DFT results

Compound & Space group & System & Theory & Remark & Surface energy [J/m2] \\
\hline
CaSr2Li4Si2N6(010) slab & Cm & - & DFT-r2SCAN & - & 0.95 \\
SnAl2ZnRu4(112) slab & P4/mmm & - & r²SCAN+rVV10 & - & 2.33 \\
Ho3Cu3AlSi2 & Amm2 & (010) surface & DFT-r2SCAN & - & 1.57 \\
Zr16CoBr31(01-15) slab & R3m & - & r²SCAN+rVV10 & - & 0.32 \\
Hg2MgCs2S4(011) slab & Ibam & - & r²SCAN+rVV10 & - & 0.34 \\
InSiAsO6(10-13) slab & P-31c & - & DFT-r2SCAN & may be polar & 1.35 \\
NiZr4Ge(110) slab & I422 & non-spin-polarized & DFT-PBEsol & - & 2.03 \\
tapiolite iron(II) tantalate(100) slab & - & - & r²SCAN+rVV10 & - & 1.41 \\
NiTaB2(111) slab & Cmcm & non-spin-polarized & DFT-PBEsol & - & 3.06 \\
Ga2CoLi(210) slab & Fm-3m & - & r²SCAN+rVV10 & - & 1.49 \\
RhNiTa2B2(112) slab & Pmn21 & non-spin-polarized & DFT-r2SCAN & - & 2.92 \\
Ag2RuV4Ti(001) slab & P4/nmm & - & DFT-PBEsol & - & 1.09 \\